Calculated properties

Formula & Symmetry & Case & Functional & Result \\
\hline
monoclinic InAl2B2As5 & Cm & - & HSE & computed largest Eg near the Fermi energy 0.214 eV; computed gap between the highest occupied and lowest unoccupied levels 0.214 eV \\
rhombohedral ordered CdS0.5Se0.5 & R3m & neutral hydrogen interstitial defect, 48-atom host supercell, chemical potentials taken from the elemental phases & r²SCAN & defect formation energy 1.88 eV \\